DFT results

With r2SCAN on HSE06 geometries, we obtain for hafnium-site copper in ZrHfO4 (space group Pc, No. 7) (polar orthorhombic phase, Hf and Zr in alternate (001) planes, charge -2, spin 1/2, about C1 symmetry, nucleus: Zr with 7 O at 2.02 to 2.37 Å, 3.62 Å from the atom with the most spin) a spin density integrated over the atom's Voronoi cell of 0.002 electrons.